DFT results

Q: What does Ziman's formula (on r²SCAN's electron-phonon coupling, with PBEsol's spin-orbit correction) give for Ti2TlC (P63/mmc)?
A: The (1/ρ)(dρ/dT) of the phonon-limited resistivity at 300 K in r2SCAN with any SOC correction is 0.421 % per K.

Task: estimate the r²SCAN with independent particles and HSE06's gap, at 589 nm result for Ba3SiO5 (I4/mcm).
Answer: optical birefringence at λ = 589 nm (provided ħω is below the direct bandgap) 0.010 and refractive index n at 589 nm (below the direct band gap) 1.87